Simulation summary

Q: What does PET-OMat-S (machine-learned potential) give for LaYPt4Ga4 [P4mm] (-1% biaxial strain in the (001) plane)?
A: The mean atomic volume is 19.2 Å³ per atom.

Q: What does DFT (PBEsol) give for CdZnSSe [R3m]?
A: The lowest ω_opt(Γ) (< 0 if imaginary) is 44.63 cm-1.

Task: estimate the GW (G0W0 from PBE) result for AlCl3 (aluminum chloride) [C2/m] (at 4 GPa).
Answer: calculated smallest direct gap 7.504 eV

Task: estimate the DFT (PBE) result for a two-dimensional crystal of ordered AlTe0.5Se0.5 (remark: doubtful).
Answer: ionization potential (IP) 5.52 eV

Q: What does DFT (PBEsol) give for Zn3InGaO6 [R3m]?
A: The directionally averaged hole effective mass (harmonic mean) is 0.459 mₑ.

Task: estimate the revPBE result for Nb2ZrMoO8 (niobium zirconium molybdenum oxide) [Pmm2] (-3% uniaxial strain along [010]).
Answer: calculated electronic band gap 0.00 eV

Q: What does DFT (PBEsol) give for NbMoN2 [P-6m2]?
A: The density of states N(E) averaged over approximately E_F ± 0.2 eV is 0.438 states/eV per atom and the mean Fermi speed is 4.055 10⁵ m/s.

Task: estimate the SevenNet-l3i5 (machine-learned potential) result for Ru2PtNiSi8 (ruthenium platinum nickel silicide) [R3m].
Answer: mean atomic volume 14.8 Å³ per atom

Task: estimate the r²SCAN+rVV10 result for Zr4Hf3N7 (zirconium hafnium nitride) [C2/m] (+3% biaxial strain in the (001) plane, other dimensions held).
Answer: calculated electronic band gap 0.00 eV

Q: What does DFT (PBE) give for C2SiTi [P3m1] (at 9 GPa)?
A: The relative change in volume ΔV/V_0 is -4.439 %.

Q: What does HSE06@PBE give for KMgSb (potassium magnesium antimonide) [P4/nmm] (-4.5% biaxial strain in the (001) plane, other dimensions held)?
A: The calculated electronic band gap is 2.11 eV.

Task: estimate the RPBE result for the Co-Pt-Sn compound CoPtSn4 [P4/mmm].
Answer: single-crystal elastic constant C33 156.7 GPa, single-crystal elastic constant C44 32.10 GPa, Poisson's ratio ν_H in the Hill approximation 0.325, polycrystalline longitudinal sound velocity 3.949 km/s, transverse acoustic velocity v_T in polycrystalline form 2.012 km/s and Debye temperature from elastic constants 238.9 K

Task: estimate the DFT (PBE) result for Hf3TaNb2C6 [P-3m1] (+2.4% biaxial strain in the (11-20) plane).
Answer: strain perpendicular to the (11-20) plane -1.173 %

Task: estimate the PBE+D3(BJ) result for MoSSe [P-6m2] (-0.8% biaxial strain in the (0001) plane) (remark: doubtful).
Answer: orientationally averaged electronic relative permittivity ε_r,∞ 13.78

Q: What does DFT (PBE) give for ordered CoCuAl0.5Ga0.5As [Pm] (+1.2% biaxial strain in the (100) plane)?
A: The longest Ga bond length in the first coordination shell is 2.891 Å and the strain perpendicular to the (100) plane is -1.423 %.

Q: What does DFT (PBE) give for the Ni-Cu-Al compound NiCuAl2 [P4/mmm] (+4.5% biaxial strain in the (001) plane, other dimensions held)?
A: The lowest ω_opt(Γ) (< 0 if imaginary) is 114.0 cm-1.